crystal, symmetry, system, method, remark, result
Nb5Hf, C2/m, on the lattice of Nb5V, r²SCAN, -, minimum optical phonon frequency ω_min at the Γ point (imaginary modes negative) 100.4 cm-1
ZnSbP, No. 24, with the lattice vectors of ZnAsP, HSE, -, calculated band gap 0.53 eV
MoNbSi4C6, No. 25, -, GGA-PBEsol, -, "near-Fermi-level density of states (DOS, window half-width ≈ 0.4 eV) 0.292 states/eV per atom"
SnPbGe2Te6, P312, "+1% biaxial strain in the (0001) plane, other dimensions held", mBEEF, -, "near-Fermi-level density of states (DOS, window half-width ≈ 0.2 eV) 0.261 states/eV per atom"
SnZn2La3, No. 123, -, r²SCAN, -, ρ × λ parallel to the c axis 21.92 10⁻¹⁶ Ω m²
CsLuSTe, R3m, -, r²SCAN, -, static dielectric constant ε0 12.4
VNbN2, No. 44, "uniaxial ε_[001] = +2.4%, ε⊥ = 0", OFR2, -, "near-Fermi-level density of states (DOS, window half-width ≈ 0.2 eV) 0.135 states/eV per atom"
LaCu4In, F-43m, "+2% biaxial strain in the (001) plane, other dimensions held", HSE, -, calculated band gap 0.27 eV
BaMgPt2In, I-4m2, -, HSE, -, bulk modulus B0 75 GPa
HgMg3Se3Te, P3m1, -2.4% biaxial strain in the (11-20) plane, HSE, without LO-TO splitting, highest Γ-point phonon frequency 296 cm-1
RuTa2, No. 123, -, r²SCAN, -, ρ × λ parallel to the c axis 25.34 10⁻¹⁶ Ω m²
Sn2HfGeO8, No. 35, -, SevenNet-l3i5 (machine-learned potential), -, formation energy per atom -2.07 eV atom⁻¹